amorphous SiO2 surface with a coverage of 4.1 OH/nm², etch step (*O)3SiF + HF(g) + MeOH(g) → (*O)2SiF2 + *OH + CH3OH(g) (HF breaking the Si-O back bond, with MeOH as the proton's relay), Si site with initial bond lengths Si-F 1.58 Å and Si-O 1.60, 1.61, 1.63 Å, breaking the 1.63 Å bond, 1.45 nm² cell | HSE06-D3(BJ)//r2SCAN+rVV10 with a CCSD(T) cluster correction (remark: r2SCAN+rVV10 missed its lab check on barriers; one patch of a glass that a learned potential made; one site of one small amorphous model; the reference surface relaxed to a lower form; the surface is metastable, as it has a lower form) | ΔE‡ relative to the adsorbed reactants 0.75 eV | TS energy relative to isolated reactants -0.43 eV | reverse activation barrier with respect to the adsorbed final state 1.55 eV | overall E_a (max. rise from any state to a later one, incl. desorption) 0.75 eV
fluorinated monoclinic HfO2(-111), with 18.3 F per nm², ligand transfer F* + B(OCH3)3 → OCH3* + BF(OCH3)2, which hands OCH3 to a top Hf atom (originally bonded to 5 F and 3 O), 1.31 nm² cell | rev-vdW-DF2//r2SCAN+rVV10 (remark: r2SCAN+rVV10 missed its lab check on barriers; a higher saddle may lie on the way; the barrier may be largely the molecule's release from another site; the starting site has a lower form; the surface is metastable, as it has a lower form) | intrinsic barrier from the adsorbed state 0.84 eV | transition state energy with respect to the separated reactants 0.20 eV
bare r-TiO2(110) (r = rutile), etch step *OH + *OH → *O + H2O(g) (H2O forming from OH and a neighbouring OH; once the site has reacted with 2 HCl), lateral cell area of 1.15 nm² | RPBE//r2SCAN+rVV10 (remark: not checked against measurements; sensitive to the slab's thickness; the initial surface may have a lower form) | activation energy E_a 1.15 eV | reverse barrier height referenced to the adsorbed products 0.88 eV
H-terminated Si(001)-(2×1), reaction SiCl4(g) + H* → SiCl3* + HCl(g) (exchange with a surface group; the two bonds swap partners) at a surface Si atom, 2.36 nm² slab cell | ωB97M-V//r2SCAN+rVV10 (remark: not checked against measurements) | forward reaction barrier from the adsorbed state 2.20 eV | E_TS relative to separated reactants 1.81 eV | E_b,rev referenced to the adsorbed products 1.57 eV | effective energy barrier including the desorption step (largest climb from any state to any later state) 2.20 eV
Ge(110), with one H on each top Ge atom, etch step (*Ge)(*GeH)2Ge• + CHF3(g) → (*Ge)(*GeH)2GeF + CHF2(g) (the dangling bond taking F from CHF3), 1.36 nm² cell | HSE06-D3(BJ)//r2SCAN+rVV10 (remark: this method missed its lab check on barriers; semilocal DFT tends to lower or remove radicals' barriers) | ΔE‡ relative to the adsorbed reactants 1.66 eV | TS energy relative to isolated reactants 1.49 eV | reverse activation barrier with respect to the adsorbed final state 0.95 eV | overall E_a (max. rise from any state to a later one, incl. desorption) 1.66 eV
(100)-oriented Si0.5Ge0.5 with a 2×1 surface whose dimer atoms each carry one H, etch step (*Ge)2(*SiH)Ge• + CHF3(g) → (*Ge)2(*SiH)GeF + CHF2(g) (the dangling bond taking F from CHF3), periodic slab with a lateral area of 1.22 nm² | r2SCAN+rVV10 (remark: this method missed its lab check on barriers; one random arrangement of the alloy; semilocal DFT tends to lower or remove radicals' barriers) | ΔE‡ relative to the adsorbed reactants 1.43 eV | TS energy relative to isolated reactants 1.21 eV | reverse activation barrier with respect to the adsorbed final state 0.85 eV | overall E_a (max. rise from any state to a later one, incl. desorption) 1.43 eV
β-Si3N4(0001) terminated with 6.0 NH2 and 6.0 NH groups per nm², reaction Hf-N-H* + TiCl4 → Hf-N-TiCl3* + HCl (next cycle's ligand exchange; following N-H* + HfCl4 → N-HfCl3* + HCl and then N-HfCl3* + NH3 → N-HfCl2(NH2)* + HCl and then N-HfCl2(NH2)* + NH3 → N-HfCl(NH2)2* + HCl and then N-HfCl(NH2)2* + NH3 → N-Hf(NH2)3* + HCl; the grafted Hf is bonded to one N and two NH2 of the surface), 1.50 nm² slab cell | RPBE//r2SCAN+rVV10 (remark: r2SCAN+rVV10 missed its lab check on barriers; a higher saddle may lie on the way; a lower path may exist; the saddle covers only a later part of the step; the saddle may be that of another motion) | energy barrier measured from the start of the path 0.75 eV | E_TS relative to separated reactants -0.03 eV | effective energy barrier including the desorption step (largest climb from any state to any later state) 0.80 eV
clean a-InGaZnO4 slab, reaction Si2Cl6 → SiCl3* + SiCl3* (dissociative adsorption; SiCl3 = trichlorosilyl), periodic cell with a 1.16 nm² cross section | RPBE//r2SCAN+rVV10 (remark: r2SCAN+rVV10 missed its lab check on barriers; a barrierless path may exist; one patch of a glass that a learned potential made) | forward barrier, largest rise from a minimum to a saddle point 0.12 eV | TS energy relative to isolated reactants 0.55 eV | reverse activation barrier E_a,r 1.71 eV | maximum cumulative rise in energy from any state to a later one on the reaction profile, net of any dips 0.55 eV
diamond(111):H, one H on each outermost C, etch step (*C)2CH2 + H(g) → (*C)CH3 + *C• (H• breaking the C-C back bond; once the site has reacted with 1 H2), lateral cell area of 0.88 nm² | HSE06-D3(BJ)//r2SCAN+rVV10 (remark: this method missed its lab check on barriers; semilocal DFT tends to lower or remove radicals' barriers) | intrinsic barrier from the adsorbed state 1.07 eV | transition state energy with respect to the separated reactants 1.08 eV | effective activation energy E_a,eff (largest uphill climb from any state to a later one) 1.08 eV
(100) facet of HfF4, ligand transfer F* + Zn(CH3)2 → CH3* + ZnF(CH3), which hands CH3 to a top Hf atom (originally bonded to 6 F), lateral cell area of 1.52 nm² | HSE06-D3(BJ)//r2SCAN+rVV10 (remark: r2SCAN+rVV10 missed its lab check on barriers; the saddle covers only part of the step; the saddle may be that of another motion) | intrinsic barrier from the adsorbed state 0.20 eV | transition state energy with respect to the separated reactants -0.58 eV | reverse barrier height referenced to the adsorbed products 0.17 eV | overall activation barrier including product desorption (maximum energy increase from any state to a subsequent one) 1.90 eV
H/Ge(001)-(2×1), H-covered everywhere but the reaction site, reaction SiHCl3(g) → SiCl3* + H* (dissociative adsorption; SiCl3 goes to the Sn atom and H to the Ge atom) at the two atoms of one dimer (bare Ge and bare Sn), 2.56 nm² slab cell | HSE06-D3(BJ)//r2SCAN+rVV10 with a ωB97M-V cluster correction (remark: r2SCAN+rVV10 missed its lab check on barriers) | forward reaction barrier from the adsorbed state 1.11 eV | E_TS relative to separated reactants 0.51 eV | reverse activation barrier E_a(rev) 2.23 eV | maximum uphill energy along the reaction pathway, from any state to any later one 1.11 eV
bare α-Al2O3(0001), reaction Ta(NMe2)5 → Ta(NMe2)4* + NMe2* (dissociative adsorption), 1.37 nm² cell | RPBE//r2SCAN+rVV10 (remark: r2SCAN+rVV10 missed its lab check on barriers) | barrier height ΔE‡ referenced to the adsorbed reactant state 0.53 eV | TS energy relative to isolated reactants 0.77 eV | reverse activation barrier E_a,r 1.94 eV | maximum cumulative rise in energy from any state to a later one on the reaction profile, net of any dips 0.77 eV
monolayer MoS2, with one top S in 16 missing, etch step CH3Cl(g) → CH3 (near the surface, with no covalent bond to it) + Cl (on 3 Mo) (CH3Cl breaking its C-Cl bond), 1.40 nm² cell | HSE06-D3(BJ)//r2SCAN+rVV10 (remark: not checked against measurements) | ΔE‡ relative to the adsorbed reactants 0.78 eV | TS energy relative to isolated reactants 0.41 eV | backward barrier 0.36 eV | largest energy rise from any state to a later one on the reaction profile (overall barrier) 0.78 eV
a-SiOC (9 at.% C, H-free, Si42C10O64 supercell), reaction Si-O + CH3OH → Si-OCH3 + H-O of one molecule with one Si-O bond, at the bond with the most stable TS found | PBE0-D3(BJ) on r2SCAN+rVV10 geometries (remark: barely checked against measurements; the glass is a bond-switching model; probably about 0.2 eV too low, to judge by coupled cluster on molecules; includes the molecule's move from another atom, where it may react more easily) | activation energy relative to the molecule's lowest-energy state next to the bond 0.59 eV
otherwise clean GaN(10-10), with one Al atom in the nearest like top site that isn't bonded to the site, reaction NH3(g) + CH3* → NH2* + CH4(g) (exchange with a surface group; the molecule's H atom bonds to the surface group's C atom, and the rest of the molecule stays on the surface) at a surface Ga atom, a neighbouring N bears H, 1.32 nm² cell | RPBE//r2SCAN+rVV10 (remark: not checked against measurements) | forward reaction barrier from the adsorbed state 1.52 eV | E_TS relative to separated reactants 0.16 eV | E_b,rev referenced to the adsorbed products 0.34 eV
otherwise H-covered 4H-SiC(000-1), reaction H2O(g) → OH* + H* (dissociative adsorption) at two neighbouring top atoms (bare C and bare C), 0.98 nm² slab cell | rev-vdW-DF2//r2SCAN+rVV10 (remark: r2SCAN+rVV10 missed its lab check on barriers; a lower path may exist; a spin crossing wasn't calculated) | forward reaction barrier from the adsorbed state 0.69 eV | E_TS relative to separated reactants 0.36 eV | reverse activation barrier E_a(rev) 3.24 eV
amorphous SiCN:H with a hydrogen content of 21 at.% (simulation cell Si46N32C26H28), reaction Si-H + HCl → Si-Cl + H2 of one molecule with one Si-H bond, at the bond with the most stable TS found | r2SCAN+rVV10 (remark: barely checked against measurements; the glass is a bond-switching model; this glass's gap and easiest reactions may be those of defects; probably about 0.2 eV too low, to judge by coupled cluster on molecules) | activation energy relative to the molecule's lowest-energy state next to the bond 1.00 eV
wurtzite ZnO(0001) fluorinated with 5.6 bridging F nm⁻², etch step *ZnF2 + HCl(g) → *ZnF2-Cl + H (on 1 F), where Cl is shared with Zn (HCl splitting its H-Cl bond), periodic slab with a lateral area of 1.08 nm² | r2SCAN+rVV10 (remark: not checked against measurements; no saddle was found; the polar slab has an unscreened field) | activation energy E_a referenced to the path's starting point 0.00 eV
H-precovered GaN(0001), reaction site excepted, reaction SiH2Cl2(g) + NH2* → NH(SiH2Cl)* + HCl(g) (exchange with a surface group; the molecule's Si atom gives one of its own H atoms to the leaving group, and takes the surface's) at a surface Ga atom, 3/4 ML H, with an H-terminated Ga neighbour, 1.05 nm² supercell | r2SCAN+rVV10 (remark: not checked against measurements; a barrierless path may exist; a higher saddle may lie on the way; other bonds change too; the products lie above the transition state; the saddle covers only a later part of the step; the surface rearranged as it relaxed) | energy barrier measured from the start of the path 1.67 eV | E_TS relative to separated reactants -0.49 eV
hydroxylated bixbyite In2O3(111), with 3.4 bridging OH per nm², reaction O-InMe2* + O → O-InOMe* + Me (ligand's substitution by a radical; following O-H* + InMe3 → O-InMe2* + CH4; the grafted In is bonded to one O and one OH of the surface), 1.78 nm² cell | r2SCAN+rVV10 (remark: not checked against measurements; no saddle was found) | energy barrier measured from the start of the path 0.00 eV | effective energy barrier including the desorption step (largest climb from any state to any later state) 0.35 eV
GaAs(110) clean surface, reaction PH3(g) → PH2* + H* (dissociative adsorption; PH2 goes to the Ga atom and H to the As atom) at two top atoms that face each other across a trough (bare Ga and bare As), 1.35 nm² slab cell | RPBE//r2SCAN+rVV10 (remark: r2SCAN+rVV10 missed its lab check on barriers) | forward reaction barrier from the adsorbed state 0.66 eV | E_TS relative to separated reactants 0.48 eV | reverse activation barrier E_a(rev) 0.17 eV
otherwise unpassivated InP(110) surface, reaction H* + H* → H2(g) (recombinative desorption) at two top atoms that face each other across a trough (In-H and P-H), 1.47 nm² slab cell | ωB97M-V//r2SCAN+rVV10 (remark: r2SCAN+rVV10 missed its lab check on barriers) | reaction barrier 1.11 eV | E_b,rev referenced to the adsorbed products 1.24 eV
clean AlN(0001)-2×2 with Al adatoms, reaction Si2H6(g) → SiH3* + SiH3* (dissociative adsorption; SiH3 goes to the Al adatom and SiH3 to the Al rest atom) at an adatom and the nearest rest atom (bare Al and bare Al), 1.00 nm² cell | r2SCAN+rVV10 (remark: this method missed its lab check on barriers; one fragment hasn't reached its own site; the saddle may be that of another motion) | barrier height ΔE‡ referenced to the adsorbed reactant state 0.15 eV | TS energy relative to isolated reactants -0.80 eV
otherwise uncovered GaP(110), reaction H* + H* → H2(g) (recombinative desorption) at two bonded surface atoms (Ga-H and P-H), periodic cell with a 1.25 nm² cross section | r2SCAN+rVV10 (remark: this method missed its lab check on barriers; a higher saddle may lie on the way) | energy barrier 1.69 eV
AlOF in the amorphous phase, ligand transfer F* + Ga(CH3)3 → CH3* + GaF(CH3)2, which hands CH3 to a top Al atom (originally bonded to 4 F and 2 O), lateral cell area of 1.39 nm² | rev-vdW-DF2//r2SCAN+rVV10 (remark: r2SCAN+rVV10 missed its lab check on barriers; a higher saddle may lie on the way; a lower path may exist; one site of one small amorphous model; the barrier may be largely the molecule's release from another site; the starting site has a lower form) | intrinsic barrier from the adsorbed state 0.76 eV | transition state energy with respect to the separated reactants 0.11 eV | reverse barrier height referenced to the adsorbed products 0.17 eV
hydroxylated rutile SnO2(110) with terminal OH at 4.7 nm⁻² and bridging OH at 4.7 nm⁻², reaction OH* + NH3 → NH2* + H2O (surface group's replacement), 1.29 nm² slab cell | HSE06-D3(BJ)//r2SCAN+rVV10 (remark: not checked against measurements; sensitive to the slab's thickness) | forward reaction barrier from the adsorbed state 2.36 eV | E_TS relative to separated reactants 1.78 eV | E_b,rev referenced to the adsorbed products 2.06 eV